compound, symmetry, functional, remark, magnetic moment [μB per atom], measured
zb-AsCr, -, DFT-r2SCAN, -, 1.50, "AsCr (zincblende, F-43m): saturation moment per atom 1.5 μB (film, 300 K, epitaxial on GaAs(001), field in plane, SQUID magnetometry)"
O₃Sb₂, Fd-3m, DFT-r2SCAN, -, 0.00, -
BaLaMn2O6, Fm-3m, r²SCAN+U, -, 0.70, "BaLaMn2O6 (A-site ordered perovskite, tetragonal, P4/mmm): saturation moment per atom 0.6 μB (in 5 T field, magnetization)"
NaGeB3, Amm2, DFT-r2SCAN, -, 0.00, -
BaC₂O₄·H₂O, C2/m, r²SCAN+rVV10, -, 0.00, -
BiLiSe₂, R-3m, r²SCAN+D4, -, 0.00, -
BaC₂O₅, P2/c, DFT-r2SCAN, -, 0.00, -
N₂TiZn, I-42d, DFT-r2SCAN, -, 0.00, -
Al₂ReW, P4mm, DFT-r2SCAN, -, 0.00, -
CsLaCdTe3, Cmcm, r²SCAN+rVV10, -, 0.00, -
BiNaO₆Ti₂, P4mm, DFT-r2SCAN, -, 0.00, -
Li₄Pb₂Sm, Imma, DFT-r2SCAN, 4f moments left out, 0.00, -
K4O3, P4/mbm, DFT-PBE, -, 0.00, -
Cl₄Cs₂Mn, I4/mmm, r²SCAN+U+rVV10, -, 0.00, -
C8H7ONS, Pc, r²SCAN+D4, -, 0.00, -
shandite-type Ni₃S₂Sn₂, -, DFT-r2SCAN, -, 0.00, -